r2SCAN+rVV10 predicts that ScGeS3 (space group C2/m) has a heat of formation of -1.24 eV per atom.
r2SCAN+rVV10 predicts that monoclinic Ba₂N₂Cl (space group C2/c, monoclinic) has a heat of formation of -1.52 eV per atom.
r2SCAN gives tetragonal CdHgMg (space group I4mm, tetragonal) a heat of formation of -0.12 eV per atom.
r2SCAN gives Ca2RuH4 (space group I4/mmm) a heat of formation of -0.57 eV per atom.